Crystal & System & Functional & Remark & Energy of the conduction valley at 0.21 of the way from Γ to Z relative to the band edge (undoped host) [eV] & Change on doping in the energy of the conduction valley at 0.21 of the way from Γ to Z relative to the band edge [eV] & Energy of the conduction valley at R relative to the band edge (undoped host) [eV] & Change on doping in the energy of the conduction valley at R relative to the band edge [eV] \\
\hline
InAlP₂:C (space group P-4m2) with C substituting 3.12% of P, [C_P] = 6.8×10²⁰ cm⁻³ & ordered alloy supercell, periodic charge-neutral doping, pristine r2SCAN lattice constants, SOC not included & HSE06 on r²SCAN geometries & not checked against measurements & 0.136 & -0.034 & 0.327 & -0.039 \\